Compound	Space group	Case	Functional	Remark	Result
O4 Zn2 Zr1	Imma	-	GGA-PBEsol	-	lowest optical phonon at the zone centre (negative if imaginary) 39.09 cm⁻¹; mean electronic relative permittivity 4.689; long-wavelength refractive index (mean over directions) 2.165
ordered K0.5Rb1.5Sr2BiAs	Imm2	-	HSE	-	density 3.830 g/cm³; mean distance to the nearest neighbour 3.303 Å; lattice constant a 7.875 Å; lattice constant b 7.988 Å; lattice constant c 16.73 Å; mean distance from Bi to its 5 nearest neighbours 3.415 Å
monoclinic InSe	C2/m	+1.12% shear strain between [010] and [100]	r²SCAN+D3(BJ)	-	energy relative to the unstrained cell 0.264 meV/atom; shear stress 0.276 GPa
Li5BiF8	C2/m	-	SevenNet-0 (machine-learned potential)	-	lowest optical phonon at the zone centre (negative if imaginary) -86.13 cm⁻¹
Br2 I1 La1	Cmc2_1	-1% uniaxial strain along [100]	rVV10	-	lowest optical phonon at the zone centre (negative if imaginary) 46.92 cm⁻¹
Hf1 O8 Si1 Sn2	I-4m2	-	GGA-PBEsol	-	elastic constant C13 131.9 GPa; elastic constant C33 431.4 GPa; elastic constant C44 39.10 GPa; Poisson's ratio (Hill average) 0.355; longitudinal speed of sound in a polycrystal 6.331 km/s; transverse speed of sound in a polycrystal 2.997 km/s
ordered Ge0.5Si2.5C	Amm2	at 1.5 GPa	r²SCAN	-	lowest optical phonon at the zone centre (negative if imaginary) 90.14 cm⁻¹
Ga1 Li2 O4 Rh1	P2/m	-	r²SCAN	without LO-TO splitting	top optical phonon 576 cm-1
KYSSe	R3m	-	PET-OMat-S (machine-learned potential)	-	bulk modulus 40 GPa
Au2 Ca1 Se2	P-3m1	-	OFR2	-	energy of formation -0.7 eV/atom
Ag4 Pd1 Pt1	Pmmm	-	AM05	-	energy of formation 0.0 eV/atom
Cu4 Hf1 Zn1	F-43m	-	GGA-PBEsol	-	Drude plasma energy (mean over directions) 2.135 eV; resistivity times mean free path, ρλ (mean over directions) 45.10 10⁻¹⁶ Ω m²; Poisson's ratio (Hill average) 0.301; longitudinal speed of sound in a polycrystal 4.923 km/s; transverse speed of sound in a polycrystal 2.628 km/s; elastic Debye temperature 369.9 K
Br5 Cs4 Ga1	I4	-	HSE	-	theoretical band gap 4.7 eV
Mn1 Pt5	Cmmm	-	LDA	doubtful: it includes the strain energy of another functional's geometry	energy of formation -0.1 eV/atom
Ti4GeC2S	P-6m2	-	GGA-PBEsol	-	energy of formation -1.2 eV/atom
Sn1 W1	P6/mmm	-	GGA-PBEsol	-	density of states within about 0.2 eV of the Fermi level 0.561 states/eV per atom; Drude plasma energy (mean over directions) 4.878 eV; Drude plasma energy (in the basal plane) 4.207 eV; Drude plasma energy (along c) 5.999 eV; resistivity times mean free path, ρλ (mean over directions) 12.30 10⁻¹⁶ Ω m²; resistivity times mean free path, ρλ (in the basal plane) 15.35 10⁻¹⁶ Ω m²